With transition-state theory on RPBE with r²SCAN+rVV10's prefactor, we obtain for a single Nb adatom at a close-packed step of Pt(100) (remark: the same calculation in r2SCAN+rVV10 missed its lab check on barriers; the adatom is metastable, as it's lower once it enters or rearranges the surface) a rate per path of hopping along the step's foot (25 °C) of 0.00027 s⁻¹, a rate per path of hopping along the step's foot (100 °C) of 0.50 s⁻¹, a rate per path of hopping along the step's foot (250 °C) of 2600 s⁻¹ and a rate per path of hopping along the step's foot (400 °C) of 310000 s⁻¹. Calculations on a single Ta adatom at an A step (with a square microfacet) of Pd(111) with transition-state theory on RPBE with PBEsol's prefactor (remark: the same calculation in r2SCAN+rVV10 missed its lab check on barriers; the adatom is metastable, as it's lower once it enters or rearranges the surface; the slab's magnetism may be an artefact) yield a rate per path of hopping along the step's foot (25 °C) of 0.031 s⁻¹, a rate per path of hopping along the step's foot (100 °C) of 20 s⁻¹, a rate per path of hopping along the step's foot (250 °C) of 33000 s⁻¹ and a rate per path of hopping along the step's foot (400 °C) of 2e+06 s⁻¹. Calculations on a single Cr adatom at a close-packed step of W(110) with transition-state theory on RPBE with r²SCAN+rVV10's prefactor (remark: the same calculation in r2SCAN+rVV10 missed its lab check on barriers; functionals disagree on its spin) yield a rate per path of hopping along the step's foot (25 °C) of 560000 s⁻¹, a rate per path of hopping along the step's foot (100 °C) of 1.3e+07 s⁻¹, a rate per path of hopping along the step's foot (250 °C) of 4.3e+08 s⁻¹ and a rate per path of hopping along the step's foot (400 °C) of 3.1e+09 s⁻¹. Calculations on a single Fe adatom at a close-packed step of Rh(100) with transition-state theory on r²SCAN+rVV10 with PBEsol's prefactor (remark: this method missed its lab check on barriers; the program warned about an electronic state; the slab's magnetism may be an artefact) yield a rate per path of hopping along the step's foot (25 °C) of 37 s⁻¹, a rate per path of hopping along the step's foot (100 °C) of 6700 s⁻¹, a rate per path of hopping along the step's foot (250 °C) of 2.5e+06 s⁻¹ and a rate per path of hopping along the step's foot (400 °C) of 6.7e+07 s⁻¹. Calculations on a single Pd adatom at a close-packed step of Ag(100) with transition-state theory on r²SCAN+rVV10 (remark: this method missed its lab check on barriers) yield a rate per path of hopping along the step's foot (25 °C) of 50000 s⁻¹, a rate per path of hopping along the step's foot (100 °C) of 1.8e+06 s⁻¹, a rate per path of hopping along the step's foot (250 °C) of 1.1e+08 s⁻¹ and a rate per path of hopping along the step's foot (400 °C) of 1.1e+09 s⁻¹. With transition-state theory on r²SCAN+rVV10, we obtain for a single Hf adatom at a close-packed step of Ir(100) (remark: this method missed its lab check on barriers) a rate per path of hopping along the step's foot (25 °C) of 0.55 s⁻¹, a rate per path of hopping along the step's foot (100 °C) of 200 s⁻¹, a rate per path of hopping along the step's foot (250 °C) of 160000 s⁻¹ and a rate per path of hopping along the step's foot (400 °C) of 6.6e+06 s⁻¹. Calculations on one Sb adatom at the A step of Al(111), the step with a square microfacet with transition-state theory on RPBE with r²SCAN+rVV10's prefactor (remark: the same calculation in r2SCAN+rVV10 missed its lab check on barriers) yield a rate per path of hopping along the step's foot (25 °C) of 1.6e+06 s⁻¹, a rate per path of hopping along the step's foot (100 °C) of 2.6e+07 s⁻¹, a rate per path of hopping along the step's foot (250 °C) of 6.5e+08 s⁻¹ and a rate per path of hopping along the step's foot (400 °C) of 3.9e+09 s⁻¹. Calculations on a lone Mg adatom on stepped Zn(0001) at the B step (triangular microfacet) with transition-state theory on RPBE with r²SCAN+rVV10's prefactor (remark: the same calculation in r2SCAN+rVV10 missed its lab check on barriers; only a scale, as the barrier is under 3 kT) yield a rate per path of hopping along the step's foot (400 °C) of 1.6e+11 s⁻¹. Calculations on one Fe adatom at the A step of Re(0001), the step with a square microfacet with transition-state theory on PBEsol with r²SCAN+rVV10's prefactor (remark: the same calculation in r2SCAN+rVV10 missed its lab check on barriers) yield a rate per path of hopping along the step's foot (25 °C) of 0.026 s⁻¹, a rate per path of hopping along the step's foot (100 °C) of 19 s⁻¹, a rate per path of hopping along the step's foot (250 °C) of 35000 s⁻¹ and a rate per path of hopping along the step's foot (400 °C) of 2.3e+06 s⁻¹. With transition-state theory on RPBE with PBEsol's prefactor, we obtain for a lone Zr adatom on stepped Hf(0001) at the B step (triangular microfacet) (remark: the same calculation in r2SCAN+rVV10 missed its lab check on barriers; only a scale, as the barrier is under 3 kT) a rate per path of hopping along the step's foot (100 °C) of 1.2e+11 s⁻¹, a rate per path of hopping along the step's foot (250 °C) of 2.6e+11 s⁻¹ and a rate per path of hopping along the step's foot (400 °C) of 4e+11 s⁻¹. Calculations on a lone Cu adatom on stepped Ti(0001) at the B step (triangular microfacet) with transition-state theory on PBEsol (remark: the same calculation in r2SCAN+rVV10 missed its lab check on barriers; only a scale, as the barrier is under 3 kT) yield a rate per path of hopping along the step's foot (250 °C) of 8.8e+10 s⁻¹ and a rate per path of hopping along the step's foot (400 °C) of 1.7e+11 s⁻¹. Calculations on a single Ru adatom at a square-microfacet (A-type) step on Ru(0001) with Co occupying every third site along its edge with transition-state theory on PBEsol (remark: the same calculation in r2SCAN+rVV10 missed its lab check on barriers; a lower route may have been missed; functionals disagree on its spin; the added element's arrangement is assumed) yield a rate per path of hopping along the step's foot (25 °C) of 1.5e-12 s⁻¹, a rate per path of hopping along the step's foot (100 °C) of 1.4e-07 s⁻¹, a rate per path of hopping along the step's foot (250 °C) of 0.061 s⁻¹ and a rate per path of hopping along the step's foot (400 °C) of 83 s⁻¹. Calculations on a single Ag adatom at a B step (with a triangular microfacet) of Au(111) with transition-state theory on PBEsol with r²SCAN+rVV10's prefactor (remark: the same calculation in r2SCAN+rVV10 missed its lab check on barriers) yield a rate per path of hopping along the step's foot (25 °C) of 1.3e+07 s⁻¹, a rate per path of hopping along the step's foot (100 °C) of 1.3e+08 s⁻¹, a rate per path of hopping along the step's foot (250 °C) of 2e+09 s⁻¹ and a rate per path of hopping along the step's foot (400 °C) of 8.8e+09 s⁻¹.